Computed values

We ran r2SCAN on intermetallic Ti3Rh4Ni (P4/mmm, No. 123) and found that its formation energy from the elements is -0.69 eV atom⁻¹.
We ran LDA on S2Se4Sn3 (P-3m1, No. 164) (P-3m1 order with 33% unlike pairs) (remark: doubtful: it includes the strain energy of another functional's geometry) and found that its formation energy from the elements is -0.38 eV atom⁻¹.
When Ba2Y2S5 (Ima2) is calculated with PBEsol, the formation energy from the elements is -2.08 eV atom⁻¹.
We ran r2SCAN on intermetallic Rh5Sn3 (Cmmm, No. 65) and found that its formation energy from the elements is -0.39 eV atom⁻¹.